Relaxed structures from a DFT study of the reaction N-W(NtBu)2(NMe2)* + NH3 + NH3 → N-W(NtBu)2(NH2)* + HNMe2 + NH3 (co-reactant's ligand exchange; following N-H* + W(NtBu)2(NMe2)2 → N-W(NtBu)2(NMe2)* + HNMe2; the grafted W is bonded to one NH of the surface) on β-Si3N4(0001) with 6.0 NH2 and 6.0 NH per nm²

They can include metastable forms, forms that only their symmetry keeps from distorting, and reference structures, such as a clean host or a free molecule. Many lattices were held, and may come from another functional. Learned potentials proposed many of the starting structures, and made any amorphous part.

A slab (10 C, 74 H, 74 N, 45 Si and 1 W atoms), relaxed in r2SCAN+rVV10 with the first 60 atoms held:
204
Lattice="13.1581 0 0 -6.5791 11.3953 0 0 0 27.5" pbc="T T F"
H 10.907 0.976 6
H 6.859 1.361 6
H 1.971 1.461 6
H 4.328 4.775 6
H 0.28 5.159 6
H 8.55 5.26 6
H -2.251 8.573 6
H 6.859 8.958 6
H 1.971 9.058 6
H 4.546 1.866 6.36
H -0.657 2.727 6.36
H 9.268 3.005 6.359
H -2.033 5.664 6.36
H 5.922 6.525 6.36
H 2.69 6.803 6.359
H 4.546 9.463 6.36
H -0.657 10.323 6.36
H -3.89 10.602 6.359
N 8.772 0 7.197
Si 10.487 0.212 7.197
Si 7.731 1.378 7.197
Si 1.52 2.207 7.197
N -0.203 2.392 7.197
N 4.609 2.426 7.197
N 8.752 2.779 7.197
N 2.193 3.798 7.197
Si 3.908 4.011 7.197
Si 1.152 5.177 7.197
Si 8.099 6.006 7.197
N -1.97 6.225 7.197
N 6.376 6.19 7.197
N 2.173 6.577 7.197
N -4.386 7.597 7.197
Si -2.672 7.809 7.197
Si 7.731 8.975 7.197
Si 1.52 9.804 7.197
N -0.203 9.989 7.197
N 4.609 10.023 7.197
N -4.406 10.375 7.197
N 4.386 0 8.649
N 10.985 1.02 8.649
N 1.97 1.372 8.649
N 6.782 1.406 8.649
Si 5.059 1.591 8.649
Si -1.152 2.42 8.649
Si 9.251 3.586 8.649
N -2.193 3.798 8.649
N 4.406 4.818 8.649
N 0.203 5.205 8.649
N 8.549 5.171 8.649
Si -1.52 5.39 8.649
Si 5.427 6.218 8.649
Si 2.672 7.384 8.649
N 4.386 7.597 8.649
N -2.173 8.617 8.649
N 1.97 8.969 8.649
N 6.782 9.003 8.649
Si 5.059 9.188 8.649
Si -1.152 10.017 8.649
Si -3.908 11.183 8.649
N 8.776 0.001 10.124
Si 10.497 0.207 10.121
Si 7.74 1.387 10.096
Si 1.502 2.203 10.103
N -0.224 2.381 10.105
N 4.612 2.413 10.091
N 8.767 2.786 10.091
N 2.19 3.793 10.129
Si 3.91 3.999 10.099
Si 1.162 5.187 10.097
Si 8.086 6.007 10.096
N -1.962 6.21 10.095
N 6.362 6.191 10.091
N 2.187 6.585 10.091
N -4.387 7.598 10.128
Si -2.665 7.796 10.1
Si 7.737 8.988 10.098
Si 1.507 9.807 10.098
N -0.219 9.992 10.094
N 4.622 10.016 10.099
N -4.397 10.389 10.096
N 6.79 1.418 11.541
Si 9.26 3.596 11.548
N 4.405 4.811 11.546
N 8.544 5.168 11.54
Si 5.415 6.212 11.549
Si 2.671 7.402 11.55
N 1.947 8.965 11.542
N 10.989 0.995 11.603
N 1.946 1.369 11.557
Si 5.074 1.59 11.552
Si -1.157 2.394 11.579
N 0.221 5.216 11.551
Si -1.497 5.381 11.553
N 4.389 7.605 11.649
N -2.166 8.597 11.552
N 6.794 9.018 11.55
Si 5.074 9.197 11.566
Si -1.162 10.003 11.556
Si -3.912 11.193 11.561
N 4.386 0 11.654
N -2.18 3.793 11.655
N 4.577 2.467 12.928
N 8.76 2.717 12.92
N -2.002 6.244 12.939
N 6.425 6.205 12.925
N 2.177 6.531 12.933
N -0.167 9.99 12.947
N -4.403 10.309 12.946
Si 7.72 1.361 12.997
Si 1.553 2.21 13.019
N -0.158 2.407 12.982
Si 3.902 4.033 13.009
Si 1.154 5.17 13.007
Si 8.118 5.997 12.995
Si -2.672 7.813 13.011
Si 7.732 8.935 13
Si 1.533 9.788 13.008
N 4.566 10.051 12.966
Si 10.44 0.217 13.08
N 2.16 11.379 13.124
N 2.195 3.804 13.168
N -4.373 7.58 13.159
H 4.158 1.84 13.619
H -0.443 3.164 13.611
H -2.437 5.61 13.61
H 2.932 6.489 13.618
H 6.107 6.899 13.606
H 4.103 9.402 13.609
H -3.624 10.224 13.603
H -0.491 10.689 13.615
H 9.469 2.709 13.651
N 6.75 1.349 14.421
N 2.213 1.389 14.388
N 4.334 4.939 14.418
N 0.155 5.086 14.413
N 8.674 5.163 14.401
N -2.254 8.718 14.424
N 6.706 8.801 14.379
N 2.17 8.99 14.398
H 1.963 0.416 14.498
H 11.58 1.627 14.511
H 6.113 2.127 14.538
H 8.34 4.217 14.535
H 5.315 5.149 14.548
H 5.986 9.506 14.457
N 10.761 1.019 14.598
H -0.52 5.825 14.557
H 1.86 8.052 14.608
H -1.277 8.943 14.556
H 6.563 11.344 15.123
H 7.334 1.209 15.241
H 2.213 9.587 15.219
H 2.126 1.892 15.262
H 3.907 4.607 15.273
H 0.653 4.867 15.265
H 8.595 5.704 15.252
H -2.671 8.372 15.279
H 7.194 8.674 15.256
H -0.345 10.885 15.722
H -2.426 4.841 15.865
C 0.01 0.146 16.203
H 0.329 9.323 16.232
H 0.14 1.23 16.313
H 5.055 9.073 16.331
W 10.309 0.833 16.558
C -0.066 10.279 16.583
H -5.673 11.05 16.62
N 2.156 11.372 16.724
H 8.326 4.1 16.779
H -1.036 4.584 16.928
C -2.098 4.84 16.906
N 5.394 11.121 16.902
N 10.424 2.528 17.08
C 5.317 9.702 17.195
H -0.969 10.08 17.169
H 6.553 1.537 17.276
H -2.224 5.845 17.326
C 0.96 11.002 17.471
H 6.281 9.335 17.587
C 10.265 3.807 17.713
C 8.781 4.194 17.766
H 4.557 9.508 17.958
C 6.875 0.853 18.065
H 8.658 5.225 18.117
H 1.972 9.23 18.226
H 8.238 3.533 18.446
H -0.055 0.425 18.603
C 1.316 10.019 18.604
H 5.997 0.575 18.658
H 7.571 1.394 18.712
N 10.378 0.505 18.934
H 0.404 9.549 18.982
H -1.302 3.4 19.141
C 10.826 3.766 19.142
H 3.784 10.928 19.221
H 11.248 0.908 19.292
H 0.845 1.593 19.318
H 9.598 0.965 19.389
N 0.178 0.852 19.503
H 1.797 10.509 19.452
H -2.345 4.771 19.578
H 10.231 3.117 19.789
H 0.666 0.153 20.053

A slab (10 C, 74 H, 74 N, 45 Si and 1 W atoms), relaxed in r2SCAN+rVV10 with the first 60 atoms held:
204
Lattice="13.1581 0 0 -6.5791 11.3953 0 0 0 27.5" pbc="T T F"
H 10.907 0.976 6
H 6.859 1.361 6
H 1.971 1.461 6
H 4.328 4.775 6
H 0.28 5.159 6
H 8.55 5.26 6
H -2.251 8.573 6
H 6.859 8.958 6
H 1.971 9.058 6
H 4.546 1.866 6.36
H -0.657 2.727 6.36
H 9.268 3.005 6.359
H -2.033 5.664 6.36
H 5.922 6.525 6.36
H 2.69 6.803 6.359
H 4.546 9.463 6.36
H -0.657 10.323 6.36
H -3.89 10.602 6.359
N 8.772 0 7.197
Si 10.487 0.212 7.197
Si 7.731 1.378 7.197
Si 1.52 2.207 7.197
N -0.203 2.392 7.197
N 4.609 2.426 7.197
N 8.752 2.779 7.197
N 2.193 3.798 7.197
Si 3.908 4.011 7.197
Si 1.152 5.177 7.197
Si 8.099 6.006 7.197
N -1.97 6.225 7.197
N 6.376 6.19 7.197
N 2.173 6.577 7.197
N -4.386 7.597 7.197
Si -2.672 7.809 7.197
Si 7.731 8.975 7.197
Si 1.52 9.804 7.197
N -0.203 9.989 7.197
N 4.609 10.023 7.197
N -4.406 10.375 7.197
N 4.386 0 8.649
N 10.985 1.02 8.649
N 1.97 1.372 8.649
N 6.782 1.406 8.649
Si 5.059 1.591 8.649
Si -1.152 2.42 8.649
Si 9.251 3.586 8.649
N -2.193 3.798 8.649
N 4.406 4.818 8.649
N 0.203 5.205 8.649
N 8.549 5.171 8.649
Si -1.52 5.39 8.649
Si 5.427 6.218 8.649
Si 2.672 7.384 8.649
N 4.386 7.597 8.649
N -2.173 8.617 8.649
N 1.97 8.969 8.649
N 6.782 9.003 8.649
Si 5.059 9.188 8.649
Si -1.152 10.017 8.649
Si -3.908 11.183 8.649
N 8.775 0.001 10.127
Si 10.495 0.207 10.122
Si 7.739 1.386 10.097
Si 1.501 2.204 10.104
N -0.226 2.382 10.107
N 4.611 2.414 10.09
N 8.767 2.784 10.092
N 2.19 3.794 10.131
Si 3.91 4 10.099
Si 1.161 5.186 10.1
Si 8.087 6.007 10.093
N -1.961 6.21 10.095
N 6.362 6.19 10.093
N 2.186 6.585 10.093
N -4.385 7.598 10.125
Si -2.664 7.796 10.099
Si 7.739 8.988 10.094
Si 1.508 9.807 10.098
N -0.217 9.994 10.093
N 4.621 10.015 10.099
N -4.397 10.39 10.095
N 6.787 1.421 11.541
N 8.549 5.165 11.531
N -2.162 8.603 11.548
N 1.951 8.967 11.543
N 6.795 9.019 11.543
N 4.385 0.002 11.649
N 10.986 0.996 11.604
N 1.942 1.371 11.56
Si 5.071 1.591 11.55
Si -1.162 2.394 11.58
Si 9.255 3.589 11.552
N 4.404 4.81 11.55
N 0.218 5.21 11.553
Si -1.499 5.38 11.554
Si 5.42 6.209 11.556
Si 2.671 7.399 11.554
Si 5.075 9.196 11.564
Si -1.159 10.008 11.555
Si -3.912 11.197 11.558
N -2.185 3.792 11.659
N 4.391 7.603 11.657
N 4.555 2.461 12.926
N 8.748 2.717 12.934
N 6.439 6.199 12.93
N -1.989 6.252 12.938
N 2.171 6.525 12.935
N -0.165 9.995 12.945
N -4.402 10.316 12.944
Si 7.709 1.354 13.004
Si 1.539 2.207 13.024
N -0.169 2.398 12.984
Si 3.89 4.032 13.009
Si 1.142 5.166 13.016
Si 8.137 6.002 12.981
Si -2.66 7.819 13.007
Si 7.745 8.937 12.983
Si 1.532 9.793 13.007
N 4.57 10.053 12.965
Si 10.447 0.223 13.089
N -4.362 7.587 13.141
N 2.166 11.383 13.141
N 2.185 3.8 13.177
H 4.125 1.829 13.605
H 9.479 2.676 13.644
H -0.467 3.139 13.625
H -2.436 5.627 13.612
H 2.926 6.479 13.621
H 6.132 6.906 13.602
H 4.087 9.403 13.593
H -3.623 10.232 13.601
H -0.477 10.702 13.617
N 6.693 1.284 14.394
N 2.17 1.382 14.406
N 4.33 4.942 14.415
N 0.141 5.085 14.425
N 8.754 5.193 14.371
N -2.247 8.725 14.425
N 6.717 8.789 14.354
N 2.161 8.994 14.393
H 5.987 9.484 14.418
H 1.92 0.41 14.518
H 6.022 2.038 14.47
H 8.515 4.221 14.508
H 5.312 5.163 14.517
N 10.775 1 14.617
H 11.674 1.49 14.598
H -0.533 5.827 14.558
H 1.874 8.049 14.598
H -1.27 8.952 14.554
H 7.237 1.211 15.248
H 8.626 5.726 15.22
H 7.2 8.666 15.233
H 2.244 9.58 15.219
H 2.096 1.894 15.276
H 3.944 4.581 15.278
H 0.638 4.874 15.281
H -2.662 8.368 15.276
H 6.498 11.257 15.312
H 7.03 4.048 15.78
H 4.627 9.266 15.865
H -0.209 10.858 16.37
C 6.577 11.328 16.395
W 10.05 0.98 16.529
H 0.85 8.677 16.541
H 9.682 4.819 16.607
H 0.19 0.976 16.654
N 8.955 2.369 16.735
H -5.736 10.711 16.732
H 6.267 2.852 16.827
C 6.918 3.73 16.816
C 5.023 9.483 16.856
H 5.922 8.877 17.029
N 2.482 10.946 16.983
N 5.315 10.915 17.02
H 6.419 4.532 17.372
C 0.06 11.075 17.407
H 6.714 0.763 17.512
C 8.266 3.399 17.473
C 1.235 8.89 17.539
C 9.169 4.649 17.552
H 4.255 9.212 17.579
H 2.192 8.374 17.659
H 8.585 5.537 17.821
C 1.388 10.403 17.767
N 11.162 1.832 17.961
H 5.427 11.029 18.031
H -0.746 10.714 18.056
H 9.935 4.524 18.324
H 0.528 8.478 18.267
H 10.911 2.725 18.351
H 11.886 1.398 18.516
H 7.251 2.131 18.937
C 7.973 2.948 18.917
C 1.71 10.616 19.254
H 8.89 2.613 19.409
H 8.489 0.275 19.456
H 7.558 3.785 19.489
H 2.597 10.033 19.523
H 0.882 10.284 19.889
N 5.288 10.889 20.1
H 4.377 11.34 20.117
H 5.139 9.92 20.363
H 5.844 11.308 20.838

A slab (10 C, 74 H, 74 N, 45 Si and 1 W atoms), relaxed in r2SCAN+rVV10 with the first 60 atoms held:
204
Lattice="13.1581 0 0 -6.5791 11.3953 0 0 0 27.5" pbc="T T F"
H 10.907 0.976 6
H 6.859 1.361 6
H 1.971 1.461 6
H 4.328 4.775 6
H 0.28 5.159 6
H 8.55 5.26 6
H -2.251 8.573 6
H 6.859 8.958 6
H 1.971 9.058 6
H 4.546 1.866 6.36
H -0.657 2.727 6.36
H 9.269 3.005 6.359
H -2.033 5.664 6.36
H 5.922 6.525 6.36
H 2.689 6.803 6.359
H 4.546 9.463 6.36
H -0.657 10.323 6.36
H -3.89 10.602 6.359
N 8.772 0 7.197
Si 10.487 0.212 7.197
Si 7.731 1.379 7.197
Si 1.52 2.207 7.197
N -0.203 2.392 7.197
N 4.609 2.426 7.197
N 8.752 2.779 7.197
N 2.193 3.798 7.197
Si 3.908 4.011 7.197
Si 1.152 5.177 7.197
Si 8.099 6.006 7.197
N -1.97 6.225 7.197
N 6.376 6.191 7.197
N 2.173 6.577 7.197
N -4.386 7.597 7.197
Si -2.672 7.809 7.197
Si 7.731 8.975 7.197
Si 1.52 9.804 7.197
N -0.203 9.989 7.197
N 4.609 10.023 7.197
N -4.406 10.375 7.197
N 4.386 0 8.649
N 10.985 1.02 8.649
N 1.97 1.372 8.649
N 6.783 1.406 8.649
Si 5.059 1.591 8.649
Si -1.152 2.42 8.649
Si 9.251 3.586 8.649
N -2.193 3.799 8.649
N 4.406 4.818 8.649
N 0.203 5.205 8.649
N 8.549 5.171 8.649
Si -1.52 5.389 8.649
Si 5.427 6.218 8.649
Si 2.672 7.384 8.649
N 4.386 7.597 8.649
N -2.173 8.617 8.649
N 1.97 8.969 8.649
N 6.782 9.003 8.649
Si 5.059 9.188 8.649
Si -1.152 10.017 8.649
Si -3.908 11.183 8.649
N 8.775 0 10.125
Si 10.496 0.2 10.104
Si 7.74 1.388 10.096
Si 1.504 2.206 10.104
N -0.221 2.391 10.097
N 4.613 2.412 10.094
N 8.763 2.79 10.094
N 2.191 3.796 10.132
Si 3.912 3.998 10.102
Si 1.16 5.188 10.1
Si 8.085 6.006 10.101
N -1.961 6.212 10.093
N 6.36 6.186 10.094
N 2.183 6.588 10.093
N -4.386 7.596 10.129
Si -2.665 7.798 10.101
Si 7.74 8.987 10.099
Si 1.506 9.805 10.101
N -0.22 9.99 10.095
N 4.62 10.01 10.094
N -4.399 10.391 10.095
N 6.793 1.421 11.544
N 6.796 9.012 11.55
N 4.384 0 11.649
N 10.998 0.998 11.567
N 1.94 1.375 11.564
Si 5.074 1.587 11.555
Si -1.165 2.409 11.558
Si 9.249 3.602 11.552
N -2.191 3.801 11.647
N 4.408 4.797 11.557
N 0.218 5.221 11.555
N 8.532 5.173 11.553
Si -1.502 5.388 11.553
Si 5.416 6.2 11.555
Si 2.67 7.4 11.553
N 4.389 7.592 11.641
N -2.17 8.6 11.556
N 1.95 8.968 11.551
Si 5.077 9.178 11.552
Si -1.165 10.005 11.557
Si -3.915 11.199 11.56
N 4.563 2.45 12.939
N 8.758 2.718 12.929
N -2.02 6.25 12.935
N 6.42 6.21 12.937
N 2.18 6.533 12.94
N -0.162 10.007 12.94
N 4.562 10.034 12.934
N -4.408 10.318 12.939
Si 10.463 0.203 13.02
Si 7.726 1.355 12.999
Si 1.533 2.212 13.029
N -0.169 2.443 12.957
Si 3.897 4.022 13.022
Si 1.152 5.174 13.015
Si 8.115 6.002 13.017
Si -2.682 7.824 13.018
Si 7.724 8.953 13.009
Si 1.534 9.797 13.016
N 2.187 11.386 13.139
N 2.189 3.802 13.186
N 8.772 7.591 13.179
H 4.162 1.816 13.631
H 9.482 2.716 13.645
H -0.461 3.196 13.587
H -2.446 5.614 13.611
H 2.932 6.497 13.629
H 6.082 6.893 13.616
H 4.158 9.401 13.626
H -3.654 10.274 13.625
H -0.491 10.692 13.623
H 11.872 1.48 14.283
N 6.75 1.279 14.415
N 2.086 1.374 14.433
N 4.34 4.92 14.432
N 0.136 5.119 14.412
N 8.677 5.17 14.424
N -2.242 8.719 14.43
N 6.72 8.866 14.412
N 2.107 9.012 14.443
N 10.975 1.01 14.467
H -0.534 5.872 14.507
H 1.769 0.421 14.555
H 6.106 2.041 14.583
H 8.344 4.23 14.591
H 5.324 5.121 14.556
H 1.779 8.076 14.641
H -1.262 8.934 14.56
H 6.082 9.63 14.596
H 7.33 1.085 15.225
H 7.226 8.598 15.246
H 2.002 1.9 15.294
H 3.923 4.577 15.288
H 0.633 4.962 15.28
H 8.676 5.72 15.273
H -2.667 8.388 15.287
H 2.065 9.616 15.259
H -1.998 4.497 16.135
H -0.148 10.973 16.328
W 10.71 0.695 16.392
H 0.317 3.456 16.639
H 5.273 8.52 16.551
H -5.874 10.266 16.623
N 9.029 0.255 16.816
H 6.953 2.078 16.942
H 3.684 9.162 16.982
N 5.226 10.588 17.029
N 11.354 2.1 17.228
C -2.218 4.47 17.205
C 4.748 9.226 17.209
H 9.864 4.318 17.329
H 0.65 9.695 17.263
C 0.25 10.713 17.312
C 6.634 10.733 17.376
H 0.327 0.39 17.457
H -1.944 5.433 17.65
C 0.068 3.533 17.702
C 7.927 0.294 17.758
C 7.372 1.719 17.885
C -1.444 3.33 17.876
H -0.578 10.72 18.027
H 0.369 4.52 18.069
H 8.176 2.399 18.181
H 4.909 8.898 18.249
H 0.627 2.772 18.254
H 6.842 10.253 18.344
H 6.584 1.756 18.643
H 2.342 10.266 19.066
C 1.873 11.252 19.132
C -1.787 3.259 19.368
H 4.987 11.341 19.428
H 9.2 0.571 19.485
H 10.299 3.088 19.505
H 2.269 0.379 19.766
H -1.231 2.448 19.844
H -1.52 4.198 19.864
H 1.058 11.205 19.863
N 1.6 1.117 19.96
H 0.727 0.661 20.232
N 5.295 11.189 20.388
H 5.209 10.192 20.56
H 1.948 1.606 20.778
H 11.181 0.242 20.979

A slab (10 C, 74 H, 74 N, 45 Si and 1 W atoms), relaxed in r2SCAN+rVV10 with the first 60 atoms held:
204
Lattice="13.1581 0 0 -6.5791 11.3953 0 0 0 27.5" pbc="T T F"
H 10.907 0.976 6
H 6.859 1.361 6
H 1.971 1.461 6
H 4.328 4.775 6
H 0.28 5.159 6
H 8.55 5.26 6
H -2.251 8.573 6
H 6.859 8.958 6
H 1.971 9.058 6
H 4.546 1.866 6.36
H -0.657 2.727 6.36
H 9.269 3.005 6.359
H -2.033 5.664 6.36
H 5.922 6.525 6.36
H 2.689 6.803 6.359
H 4.546 9.463 6.36
H -0.657 10.323 6.36
H -3.89 10.602 6.359
N 8.772 0 7.197
Si 10.487 0.212 7.197
Si 7.731 1.379 7.197
Si 1.52 2.207 7.197
N -0.203 2.392 7.197
N 4.609 2.426 7.197
N 8.752 2.779 7.197
N 2.193 3.798 7.197
Si 3.908 4.011 7.197
Si 1.152 5.177 7.197
Si 8.099 6.006 7.197
N -1.97 6.225 7.197
N 6.376 6.191 7.197
N 2.173 6.577 7.197
N -4.386 7.597 7.197
Si -2.672 7.809 7.197
Si 7.731 8.975 7.197
Si 1.52 9.804 7.197
N -0.203 9.989 7.197
N 4.609 10.023 7.197
N -4.406 10.375 7.197
N 4.386 0 8.649
N 10.985 1.02 8.649
N 1.97 1.372 8.649
N 6.783 1.406 8.649
Si 5.059 1.591 8.649
Si -1.152 2.42 8.649
Si 9.251 3.586 8.649
N -2.193 3.799 8.649
N 4.406 4.818 8.649
N 0.203 5.205 8.649
N 8.549 5.171 8.649
Si -1.52 5.389 8.649
Si 5.427 6.218 8.649
Si 2.672 7.384 8.649
N 4.386 7.597 8.649
N -2.173 8.617 8.649
N 1.97 8.969 8.649
N 6.782 9.003 8.649
Si 5.059 9.188 8.649
Si -1.152 10.017 8.649
Si -3.908 11.183 8.649
N 8.775 0 10.125
Si 10.495 0.2 10.103
Si 7.74 1.388 10.097
Si 1.505 2.207 10.103
N -0.22 2.393 10.096
N 4.613 2.412 10.094
N 8.762 2.79 10.094
N 2.192 3.797 10.133
Si 3.913 3.998 10.102
Si 1.16 5.189 10.1
Si 8.085 6.006 10.101
N -1.961 6.212 10.093
N 6.36 6.186 10.094
N 2.184 6.588 10.093
N -4.386 7.596 10.129
Si -2.666 7.798 10.101
Si 7.739 8.987 10.099
Si 1.506 9.805 10.102
N -0.22 9.989 10.095
N 4.619 10.01 10.094
N -4.4 10.391 10.096
N 6.792 1.419 11.545
N 6.796 9.012 11.55
N 10.997 0.999 11.562
N 1.942 1.375 11.563
Si 5.074 1.587 11.556
Si -1.165 2.41 11.556
Si 9.247 3.601 11.553
N -2.192 3.801 11.648
N 4.409 4.798 11.557
N 0.218 5.221 11.555
N 8.531 5.173 11.554
Si -1.502 5.389 11.554
Si 5.416 6.201 11.555
Si 2.671 7.402 11.553
N 4.39 7.593 11.642
N -2.171 8.6 11.555
N 1.951 8.968 11.552
Si 5.077 9.18 11.553
Si -1.165 10.005 11.557
Si -3.915 11.198 11.56
N 4.383 0 11.65
N 4.566 2.452 12.94
N 8.754 2.719 12.931
N 6.42 6.207 12.938
N -2.02 6.25 12.936
N 2.182 6.534 12.939
N -0.162 10.004 12.94
N 4.564 10.039 12.934
N -4.412 10.32 12.941
Si 10.463 0.207 13.016
Si 7.724 1.354 13.001
Si 1.535 2.214 13.025
N -0.166 2.448 12.952
Si 3.9 4.023 13.023
Si 1.155 5.175 13.013
Si 8.114 6.002 13.017
Si -2.684 7.824 13.017
Si 7.72 8.954 13.011
Si 1.534 9.796 13.019
N 2.187 11.386 13.138
N 2.192 3.803 13.186
N 8.77 7.591 13.178
H 4.168 1.818 13.634
H 9.482 2.707 13.643
H -0.456 3.203 13.581
H -2.448 5.615 13.611
H 2.932 6.5 13.629
H 6.08 6.89 13.617
H 4.168 9.407 13.631
H -3.656 10.272 13.626
H -0.491 10.688 13.624
H 11.868 1.509 14.246
N 10.972 1.04 14.444
N 6.749 1.265 14.419
N 2.086 1.376 14.432
N 4.338 4.922 14.433
N 0.141 5.123 14.413
N 8.681 5.171 14.423
N -2.248 8.721 14.428
N 6.719 8.858 14.415
N 2.104 9.014 14.448
H -0.528 5.877 14.503
H 1.77 0.424 14.557
H 6.11 2.027 14.603
H 8.356 4.228 14.589
H 5.321 5.122 14.567
H 1.777 8.079 14.648
H -1.268 8.937 14.56
H 6.088 9.622 14.626
H 7.324 1.047 15.226
H 7.224 8.563 15.24
H 2.013 1.908 15.29
H 3.908 4.589 15.287
H 0.643 4.976 15.279
H 8.683 5.718 15.273
H -2.672 8.387 15.284
H 2.071 9.617 15.266
H -1.829 4.533 16.094
W 10.756 0.725 16.373
H -0.121 11.049 16.517
H 0.435 3.408 16.676
N 9.089 0.291 16.845
H 5.41 8.523 16.752
H 7.34 10.066 16.774
H 0.473 0.409 16.891
H 7.064 2.158 16.926
N 5.311 10.624 16.947
H 3.796 9.175 17.056
N 11.388 2.143 17.194
C -2.066 4.53 17.161
H 10.007 4.439 17.271
C 4.851 9.291 17.306
C 6.718 10.833 17.259
H 0.699 9.809 17.483
C 0.319 10.835 17.495
H -1.746 5.48 17.602
C 0.151 3.476 17.73
C 8.031 0.417 17.832
C 7.51 1.859 17.877
C -1.374 3.351 17.857
H 8.337 2.54 18.094
H 0.503 4.43 18.136
H -0.473 10.898 18.247
H 0.641 2.664 18.275
H 6.903 10.796 18.341
H 4.985 9.106 18.383
H 6.751 1.966 18.659
H 7.379 8.406 19.149
C 8.607 0.063 19.209
H 2.466 10.457 19.195
C -1.768 3.299 19.336
H 10.305 3.207 19.435
H 9.389 0.778 19.479
H 5.043 11.361 19.538
H -1.297 2.445 19.829
H -1.453 4.215 19.846
H 7.825 0.092 19.975
N 7.255 8.526 20.149
N 5.503 11.258 20.439
H 7.171 7.595 20.543
H -5.034 8.914 20.502
H 5.896 10.317 20.462
H 4.764 11.287 21.135
